## Zn₂Au₂Ba₃P₄ (P3̄m1), Al_{Zn}, 1 out of 8
hybrid DFT (HSE06) results
electronic DOS in a window of about ±0.4 eV centered on the Fermi energy: 0.173 states/eV per atom

## CoRh₂LaB (P2/m)
DFT (PBEsol) results
electronic DOS in a window of about ±0.4 eV centered on the Fermi energy: 0.612 states/eV per atom
spin polarisation in the vicinity of the Fermi level: -49.05 %
highest spin moment of any atom: 0.693 μ_B

## Hf₅Ge₃ (P6₃/mcm), In_{Ge}, 1 out of 12
r²SCAN-L results
electronic DOS in a window of about ±0.4 eV centered on the Fermi energy: 0.501 states/eV per atom

## VIr2Co (P4/mmm), Nb substituting for V, 1 in 8
MS1 results
electronic DOS in a window of about ±0.4 eV centered on the Fermi energy: 0.551 states/eV per atom

## La2NiO4 (Cmce), Eu substituting for La, 25% Eu
DFT (r2SCAN) results
remark: doubtful: the cell isn't fully relaxed
electronic DOS in a window of about ±0.4 eV centered on the Fermi energy: 0.228 states/eV per atom
spin polarisation in the vicinity of the Fermi level: 99.81 %
total spin magnetic moment of the cell: 10 μ_B
highest spin moment of any atom: 6.437 μ_B

## Cu₁₀Pt₂PdCo (Pm)
DFT (PBEsol) results
electronic DOS in a window of about ±0.4 eV centered on the Fermi energy: 0.501 states/eV per atom
spin polarisation in the vicinity of the Fermi level: -29.61 %
highest spin moment of any atom: 1.615 μ_B
ΔE_mix vs. R3m CoPtCu₅ and R3m PdPtCu₅: 4.379 meV atom⁻¹

## Ba2CaPd3Bi4 (P-4m2)
DFT (LDA) results
electronic DOS in a window of about ±0.4 eV centered on the Fermi energy: 0.475 states/eV per atom

## Mo3Ni2N (P4132), S substituting for N, 1 in 4
vdW-DF3-opt1 results
electronic DOS in a window of about ±0.4 eV centered on the Fermi energy: 0.688 states/eV per atom

## PtSi2 (Pnnm)
OFR2 results
electronic DOS in a window of about ±0.4 eV centered on the Fermi energy: 0.327 states/eV per atom

## Ga₆ZnCa₂ (C2/m), neutral Gaᵢ, 36-atom supercell
DFT (PBEsol) results
electronic DOS in a window of about ±0.4 eV centered on the Fermi energy: 0.325 states/eV per atom

## NiCo₂HfSi₅ (P3m1)
r²SCAN+rVV10 results
electronic DOS in a window of about ±0.4 eV centered on the Fermi energy: 0.349 states/eV per atom

## AuYLaSi₃ (Fmmm), neutral V_{Y}, 24-atom supercell
HISS+SOC results
electronic DOS in a window of about ±0.4 eV centered on the Fermi energy: 0.299 states/eV per atom